CsInF4 (Pbcm) was studied in r2SCAN meta-GGA, where its mean atomic volume equals 18.7 Å^3/atom.
UAu2Si2 (P4/nmm) was studied in r2SCAN meta-GGA, where its mean atomic volume equals 19.0 Å^3/atom.
Ti3VCo2 (P4/mmm) was studied in r2SCAN meta-GGA, where its density of states at the Fermi level equals 0.90 per eV per atom.
ThPb (I41/amd) was studied in r2SCAN meta-GGA, where its density of states at the Fermi level with spin-orbit coupling equals 0.92 per eV per atom.
Within r2SCAN+rVV10, Ag2I2Cl5 (C2/m) is found to have an average QTAIM atomic volume of Ag of 19.1 Å^3, an average QTAIM atomic volume of I of 38.1 Å^3 and an average QTAIM atomic volume of Cl of 30.6 Å^3.
Within HSE06 hybrid DFT, Tl3Bi3NpS8 (R-3m) is found to have a calculated VBM–CBM gap of 1.21 eV.
Within HSE06 hybrid DFT, Bi2NiO6 (P42/mnm) is found to have a largest unsigned sphere-projected magnetic moment among nickel sites of 1.71 Bohr magnetons.
Within r2SCAN meta-GGA, ThGe2 (Cmcm) is found to have a Re(ε) at 633 nm of 2.5 and an imaginary part of the relative permittivity at 633 nm of 19.
Within r2SCAN+U+rVV10, Fr4MnSb2Cl12 (R-3m) is found to have a Vzz(Mn) of -0.23 ×10²¹ V/m², a ηQ(Mn) of 0.02, a Mn quadrupolar coupling constant CQ (absolute value) of 1.84 MHz, a highest pure quadrupole resonance frequency of manganese of 0.552 MHz, a Vzz(Sb) of -8.82 ×10²¹ V/m² and a ηQ(Sb) of 0.01.
Hg3Se2S (Cmc21) was studied in r2SCAN+rVV10, where its calculated VBM–CBM gap equals 0.00 eV.
La2MgMnO6 (R-3) was studied in r2SCAN+U, where its splitting between the top valence band and the next same-spin band equals 0.05 eV.
Within r2SCAN meta-GGA, Pd3SnTe (Pmc21) is found to have a calculated band gap with SOC of 0.00 eV.
Ba2Au7Zn (P-4m2) was studied in r2SCAN meta-GGA, where its R at λ = 450 nm equals 49 %, its R at λ = 550 nm equals 54 %, its R at λ = 633 nm equals 58 % and its R at λ = 650 nm equals 59 %.
Within r2SCAN+rVV10, Ce3TiSb5 (P63/mcm) is found to have an occupied Sb 5s band center relative to the Fermi level of -9.34 eV, a Sb 5p orbital occupancy per atom of 3.5 and an occupied Sb 5p band center relative to the Fermi level of -2.61 eV.
Within r2SCAN meta-GGA, Hf4ZnInN2 (P-6m2) is found to have an enthalpy of formation of -1.09 eV atom⁻¹.
Within r2SCAN meta-GGA, Ba8Ag2As (Cm) is found to have a Ba-5d N(EF) per eV per Ba atom of 0.74, an Ag-4d N(EF) per eV per Ag atom of 0.023, an As-4s N(EF) per eV per As atom of 0.014 and an As-4p N(EF) per eV per As atom of 0.10.